First-principles data

crystal & symmetry & system & functional & remark & result \\
\hline
CoNiSi₂ & P2₁ & - & r²SCAN & - & shortest Ni nearest-neighbour distance 2.330 angstrom; distance from Ni to its farthest first-shell neighbor 2.733 angstrom \\
Mg2NiAl & P63/mmc & +0.75% uniaxial strain along [1-100] & EAM (force field) & - & E_strain 0.097 meV per atom; uniaxial stress (tension positive) 0.216 GPa \\
Ti₃Ni₂AgAl₁₅ & Cm & - & HSE06 & - & formation energy -0.2 eV per atom \\
CrCu₂ZnN & P4/mmm & (001) plane strained biaxially by -4.5%, remaining dimensions unchanged & LDA & - & theoretical Eg 0.0 eV \\
Au3InSb2 & Cmcm & +1% uniaxial strain along [100] & r²SCAN & - & unit-cell parameter a 13.31 angstrom; lattice parameter b 7.544 angstrom; lattice constant c 5.581 angstrom; mass density 11.25 g/cm^3; average distance from each atom to its closest neighbor 2.827 angstrom; shortest In nearest-neighbour distance 2.881 angstrom \\
SrPtCu4 & P-6m2 & - & PBEsol & - & cell volume per atom 16 A^3/atom \\
Li₃BrI₂ & Imm2 & - & MS-PBEl & - & me* 0.40 m_0 \\
Ni₂CuSn & P4/mmm & - & revTPSS & doubtful: it includes the strain energy of another functional's geometry & relative total energy (Fm3̄m phase taken as zero) 19.04 meV per atom \\
KLaTi₂O₆ & Fm3̄m & - & LDA+U & without LO-TO splitting & highest-frequency Γ mode without LO–TO splitting 859 cm^-1 \\
NbNiNO & P4/nmm & - & BEEF-vdW & - & formation energy -0.7 eV per atom \\
CoCu2Al4 & C2/m & - & MACE-MPA-0 (machine-learned potential) & - & G_Hill 37.80 GPa; polycrystalline Young's modulus (Hill) 102.3 GPa; Poisson's ratio (Voigt–Reuss–Hill average) 0.353; longitudinal sound velocity vl (polycrystalline) 5.664 km/s; polycrystalline transverse sound velocity 2.701 km/s; Debye temperature from elastic wave velocities 380.2 K \\
Pd₂CuGe & Pmmn & cell parameters taken from Pd₂CuSn & r²SCAN & - & DOS within ~0.4 eV of EF 0.453 states/eV per atom \\